1. Tl₃ClBr₂ (space group P-3m1): r2SCAN meta-GGA compression modulus 20 GPa
2. Ca3SiO5 (space group I4/mcm): DFT (PBEsol) compression modulus 104 GPa
3. Ba3Al2Se6 (space group I4/mmm): MACE-MPA-0 (machine-learned potential) compression modulus 41 GPa
4. BaEr₂MnO₅ (space group Immm): PET-OMat-S (machine-learned potential) compression modulus 115 GPa
5. Ti₆AlGa₂N₃ (space group C2/c): DFT (PBEsol) compression modulus 165 GPa
6. Co₄SiGe (space group Pmc2₁): DFT (PBEsol) compression modulus 233 GPa
7. zinc-blende gallium(III) nitride: DFT (PBEsol) compression modulus 188 GPa [measured: GaN (wurtzite, P63mc): bulk modulus = 195 GPa]
8. CoNi2CuSn4 (space group P3m1): PET-OMat-S (machine-learned potential) compression modulus 103 GPa
9. LaAg₂Al₂ (space group I4/mmm): PET-MAD-S 1.6 (machine-learned potential) (remark: doubtful: it relaxed to a cell whose proportions differ from the given one's by over 8%) compression modulus 76 GPa
10. CaMnAs (space group P4/nmm), at 4.5 GPa: HSE06 hybrid DFT (remark: doubtful) compression modulus 78 GPa
11. BaSrCdLaTe₄ (space group P2/m): PET-OMat-S (machine-learned potential) compression modulus 31 GPa
12. Cd₅MgSe₄Te₂ (space group P3m1): r2SCAN meta-GGA compression modulus 47 GPa
13. CaLaNi₂Pb₂ (space group P-3m1): DFT (PBEsol) compression modulus 67 GPa
14. IrGeTe₄ (space group P2/m), in the IrSnTe₄ lattice: r²SCAN+rVV10 compression modulus 38 GPa
15. BaCa₂InO₄F (space group I4/mcm): SevenNet-0 (machine-learned potential) compression modulus 80 GPa
16. Ni₂TeSe₆ (space group P-31m): DFT (PBEsol) compression modulus 72 GPa